First-principles data

PBE0-D3(BJ)//ωB97X-D3(BJ) gives dissociative electron ionization of gaseous GeH₃ to a weakly bound GeH₂⁺ complex plus H and 2e⁻ (remark: not checked against measurements) a 0 K thermochemical limit for the reaction of 11.25 eV. ωB97M-V//ωB97X-D3(BJ) gives the SbH⁻ + F dissociation channel of electron attachment to an isolated SbHF molecule (remark: not checked against measurements) a 0 K thermochemical limit for the reaction of 2.95 eV. CCSD(T)//ωB97X-D3(BJ) gives the I⁻ + SiHCl⁺ ion-pair channel of gas-phase SiHClI under electron impact (remark: not checked against measurements) a 0 K thermochemical limit for the reaction of 8.04 eV. ωB97M-V//ωB97X-D3(BJ) predicts that the gas-phase dissociative electron attachment e⁻ + Ga(tBu)3 → Ga(tBu)2⁻ + tBu (remark: not checked against measurements) has a 0 K thermochemical limit for the reaction of 1.37 eV.